{"compound": "reaction Rh(EtCp)(chd)* → Rh(cyclo[C(CHCH3)CHCHCHCH])(chd)* + H* on Rh(111)", "system": "chd: 1,3-cyclohexadiene", "method": "rev-vdW-DF2", "remark": "this method puts whole depositions too far uphill", "reaction energy E_rxn, non-interacting separate adsorbates [eV]": -2.14}
{"compound": "phosphorus–nickel neutral-atom pair in isolation", "system": "lowest potential curve found, separated-atom asymptote set to zero", "method": "scalar-relativistic MP2", "remark": "not checked against measurements; far from CCSD(T), as second order isn't enough", "interaction energy ΔE_int at 1.3 Å [eV]": 9.272, "interaction energy ΔE_int at 1.4 Å [eV]": 3.531, "interaction energy ΔE_int at 1.6 Å [eV]": -2.550, "interaction energy ΔE_int at 1.8 Å [eV]": -4.722}
{"compound": "clean Ru(0001) surface versus an a-Al2O3 surface with 7.2 OH groups per nm²", "system": "initial uptake of bis(ethylcyclopentadienyl)ruthenium after the inhibitor 3-hexyne (100 Pa; a full layer wherever it stays), p_precursor = 10 Pa", "method": "transition-state theory on optB88-vdW//r2SCAN+rVV10 (no better than guessing on published processes)", "remark": "r2SCAN+rVV10 missed its lab check on sticking probabilities; first steps on ideal surfaces, not a film's selectivity; one patch of a glass that a learned potential made; the limits are for a further step that takes 1 s or no time; the slab has a lower form; this approach missed its lab check on selectivity; uptake on Ru(0001) is rough", "log10 uptake-rate ratio, Ru(0001) over Al2O3, at 150 °C (lower bound)": -17.2, "orders of magnitude by which uptake on Ru(0001) is faster than on Al2O3 at 150 °C, upper limit": -3.1}
{"compound": "clean W(100) surface", "system": "one impact of a neutral 25 eV He atom, incident along the normal, on a line that passes 0.70 Å from W at the top and 1.57 Å from W 1.5 Å below the top, slab at 0 K, at the moment of the greatest force on the projectile", "method": "r2SCAN+rVV10 on r2SCAN geometries", "remark": "not checked against measurements; one trajectory, not a mean", "potential energy change ΔE_pot from the resting slab and far-off projectile [eV]": 15.04}
{"compound": "clean (100)-oriented TiN surface", "system": "reaction HfCl4 → HfCl3* + Cl* at a full inhibitor layer of butylphosphonic acid (bound by BuPO3H2 → PC4H10O3* + ½ H2; 5.6 per nm²), 1.78 nm² supercell", "method": "rev-vdW-DF2//r2SCAN+rVV10", "remark": "not checked against measurements; from a constrained structure, not a true saddle; its electronic state is in doubt", "activation barrier from the adsorbed state [eV]": 7.84}
{"compound": "SiH4 adsorbed on β-Si3N4(0001) with 6.0 F and 6.0 NH per nm²", "system": "coverage 0.67 per nm², intact", "method": "r2SCAN+rVV10", "remark": "not checked against measurements", "adsorption energy (negative if bound) [eV]": -0.26}
{"compound": "hydrogen interstitial defect in amorphous In-Ga-Zn oxide of metal composition In:Ga:Zn = 1:4:1", "system": "averaged over sites", "method": "HISS + transition-state theory with r2SCAN prefactors", "remark": "a learned potential made the glass; not checked against measurements", "log10 of the intersite proton jump rate in Hz at 100 °C, lowest-barrier hop between O sites, charge state +1": 3.8, "log10 of the intersite proton jump rate in Hz at 250 °C, lowest-barrier hop between O sites, charge state +1": 6.4, "log10 of the intersite proton jump rate in Hz at 400 °C, lowest-barrier hop between O sites, charge state +1": 7.9}
{"compound": "splitting of surface-bound Al(N(CH3)2)3Cl into the adsorbates Al(N(CH3)2)3 and Cl on θ-CuAl2(001) terminated by aluminum", "method": "optB88-vdW//rev-vdW-DF2", "remark": "the same calculation in rev-vdW-DF2 missed its lab check", "activation barrier relative to the adsorbed reactant [eV]": 0.95}
{"compound": "L12 LuPt3", "system": "geometry optimized at the r²SCAN level", "method": "DFT-HSE06", "ρ₀λ product (constant mean free path approximation) [×10⁻¹⁶ Ω m²]": 11.1}
{"compound": "gas-phase ion-pair formation e⁻ + ZnMe(SiH3) → ZnMe⁺ + SiH3⁻ + e⁻", "method": "PBE0-D3(BJ)//ωB97X-D3(BJ)", "remark": "not checked against measurements", "Eth (thermochemical, 0 K) [eV]": 8.88}
{"compound": "formation of Co(TMEDA)Cl* and AlH(CH3)2Cl* from Co(TMEDA)Cl2* and AlH(CH3)2* over Al/Co-terminated CoAl(110)", "system": "tmeda: tetramethylethylenediamine", "method": "harmonic transition-state theory on optB88-vdW//rev-vdW-DF2", "remark": "the same calculation in rev-vdW-DF2 missed its lab check on barriers; only an estimate, as no saddle converged; further bonds break past the saddle", "lg(kf/s⁻¹) at 200 °C, site-normalised, unit coverages": 8.2, "lg(kf/s⁻¹) at 300 °C, site-normalised, unit coverages": 8.7, "lg(kf/s⁻¹) at 400 °C, site-normalised, unit coverages": 9.0, "base-10 logarithm of the per-site reverse rate constant in s⁻¹ at 300 °C and unit coverages": 5.2}
{"compound": "the aqueous conversion of [GeCl(H2O)2]⁺ (trigonal pyramidal, singlet) to [GeCl(H2O)3]⁺ (seesaw, singlet)", "system": "balanced by liquid water", "method": "ωB97M-V/SMD//B3LYP-D4 with no outer waters", "remark": "not checked against measurements", "ΔG°(25 °C) [kJ mol⁻¹]": 4.4}
{"compound": "monoclinic (P21/c) ZrO2 with Si on 6.25% of the cation sites and uncompensated vacancies on 3.12% of the O sites", "system": "stress-free, one quasi-random Zr30Si2O62 cell", "method": "r2SCAN+rVV10", "remark": "not checked against measurements", "shortest cell edge in the pseudocubic setting [Å]": 5.147, "intermediate pseudocubic lattice constant [Å]": 5.169, "largest pseudocubic lattice parameter [Å]": 5.355}
{"compound": "second transition state in the aqueous cleavage of the Si-Si bond of SiH2(SiH3)-SiH3 (a cluster model of silicon) by OH⁻", "system": "3 further explicit waters, etchant at 1 mol/L, associative path; at this point: Si-Si breaks", "method": "B3LYP-D4/C-PCM", "Si-Si bond distance (bond to the leaving group) [Å]": 2.718, "modulus of the imaginary frequency ωi [cm^-1]": 112}
{"compound": "HfZrO4", "space_group": "Pc", "system": "Hf-site Cu, polar orthorhombic phase, Hf and Zr in alternate (001) planes, charge -1, spin 1, about C1 symmetry, nucleus: Hf with 7 O at 2.03 to 2.32 Å, 3.71 Å from the atom with the most spin", "method": "DFT-HSE06", "site spin magnetisation (Voronoi-cell integration) [electrons]": 0.001, "atomic p spin population ρp (PAW sphere) [electrons]": 0.001}
{"compound": "zinc blende GaN with O on 12.5% of the anion sites and compensating vacancies on 4.17% of the cation sites", "system": "fully relaxed Ga46N42O6 supercell", "method": "DFT-PBEsol", "remark": "not checked against measurements", "E − Ewz [meV per formula unit]": 21.0}